DFT results

LaAgAuGa2 in P4/nmm, tetragonal
functional: HSEsol
cell volume per atom: 20.5 Å3/atom

AgCu in P4/mmm, tetragonal
functional: EAM (force field)
cell volume per atom: 14.9 Å3/atom

Pd3Al2Sn3 in R-3m
functional: PBEsol
cell volume per atom: 18.2 Å3/atom

CoAgPtNiAl4 in Pmmm, orthorhombic
functional: LDA
cell volume per atom: 12.9 Å3/atom